Computed values

## TmRhSi3 (I4mm), partner: MgO(001)
GGA-PBEsol results
interfacial adhesion work W_adh with MgO(001) (GGA-PBEsol): 0.94 J/m²